First-principles data

Within rev-vdW-DF2, (CH3)3CNH2 on Mo(110) (remark: this method missed its lab check on binding energies) is found to have a free energy of adsorption with harmonic vibrational contributions at 200 °C and 10 Pa of -0.06 eV, a free energy of adsorption with harmonic vibrational contributions at 300 °C and 10 Pa of 0.19 eV and a free energy of adsorption with harmonic vibrational contributions at 400 °C and 10 Pa of 0.45 eV.
CH3OH adsorbed on Si-terminated t-MoSi2(112) was studied in optB88-vdW//rev-vdW-DF2 (remark: the same calculation in rev-vdW-DF2 missed its lab check on binding energies), where its free energy of adsorption with harmonic vibrational contributions at 200 °C and 10 Pa equals 0.50 eV, its free energy of adsorption with harmonic vibrational contributions at 300 °C and 10 Pa equals 0.74 eV and its free energy of adsorption with harmonic vibrational contributions at 400 °C and 10 Pa equals 0.97 eV.
Ru(10-11) with adsorbed cyclo-CH2CH2CH2CH2CHCH was studied in rev-vdW-DF2 (remark: this method missed its lab check on binding energies), where its free energy of adsorption with harmonic vibrational contributions at 200 °C and 10 Pa equals -0.47 eV, its free energy of adsorption with harmonic vibrational contributions at 300 °C and 10 Pa equals -0.20 eV and its free energy of adsorption with harmonic vibrational contributions at 400 °C and 10 Pa equals 0.06 eV.